Calculations on Ta2Ag2C (R-3m) with SevenNet-l3i5 (machine-learned potential) yield a cell volume per atom of 15.8 Å³ per atom. With DFT (PBEsol), we obtain for Ti2Ag5 (I4/mmm) a reflectance R at λ = 589 nm of 72.32 %, a n at 589 nm of 2.140, an extinction coefficient k at 589 nm of 4.590, a n at 193 nm of 0.941 and an extinction coefficient k at 193 nm of 1.737. With r2SCAN meta-GGA, we obtain for Mo3Ir2Cu3 (R32) a cell volume per atom of 14.0 Å³ per atom. Calculations on SiTe (silicon monotelluride) (C2) (ε = +1% along [100], all other strain components zero) with HSE06+D3 yield an average distance from each atom to its closest neighbor of 2.454 angstrom, a minimum distance from Te to its nearest neighbors of 2.524 angstrom and a maximum distance from Te to its first-shell neighbors of 2.526 angstrom. Calculations on Mn3Fe3Pt2Ni2 (P4mm) (at 1.5 GPa) with HSE06 hybrid DFT yield a magnetization M of 2.28 μB per atom. With SevenNet-0 (machine-learned potential), we obtain for Co7GeSi6 (P4/mmm) a formation energy from the elements of -0.41 eV atom⁻¹. Calculations on K2TeBrCl5 (I4mm) (-1.2% uniaxial strain along [100]) with r2SCAN meta-GGA yield a cell volume per atom of 30.1 Å³ per atom. Calculations on NiPt2Cu5 (Pmmm) with r2SCAN-L yield a density of states within about 0.2 eV of the Fermi energy of 0.686 states/eV per atom. Calculations on Ga3PAs2 (I-4m2) with r2SCAN meta-GGA (remark: without LO-TO splitting) yield a highest phonon wavenumber at q = 0 (without LO–TO splitting) of 355 cm-1. With r2SCAN meta-GGA, we obtain for CdSnSTe (P4/mmm) a formation energy from the elements of -0.33 eV atom⁻¹. Calculations on La2Pd2O7 (Fd-3m) with r2SCAN+rVV10 yield a direction-averaged hole mass m_h (harmonic mean) of 1.733 m_0. With DFT (PBEsol), we obtain for ScBi2SeS3Cl (Cm) (remark: doubtful: it relaxed to a cell whose proportions differ from the given one's by over 8%) a cell volume per atom of 22.9 Å³ per atom. With EAM (force field), we obtain for ZrPt6Ag (P4/mmm) a bulk modulus K of 188 GPa. With HSE03, we obtain for monteponite (cadmium(II) oxide) ([001] axis strained uniaxially by +0.75%) a computed smallest valence-to-conduction band gap at the same k-point of 1.901 eV. When unstrained CdO (rocksalt, Fm-3m) is measured, the smallest direct gap is 2.3 eV (optical band gap). With HSE06+BSE, we obtain for BeZn3Se4 (P-43m) ([001] axis strained uniaxially by -1.5%) a n at 589 nm including e–h interaction of 2.839. Calculations on HfZrSnSe6 (R-3) (ordering with R-3 symmetry, 100% of pairs unlike) with r2SCAN+D3(BJ) yield a cell volume per atom of 26.0 Å³ per atom.